First-principles data

1. cubic BN (F-43m) with Be on 1.56% of the B sites (1.3×10²¹ cm⁻³), periodic array of neutral dopants, at the undoped r2SCAN lattice, no spin-orbit coupling: LAK on r2SCAN geometries (remark: not checked against measurements) band velocity at the Fermi surface normalized to the undoped band's (corrected for the dopant array's band folding) 0.91, spectral weight of the unfolded band at the Fermi surface 88 %, Be band character at EF 2.1 %, projected weight of the undoped band on the atom to be replaced, at the Fermi surface 0.3 %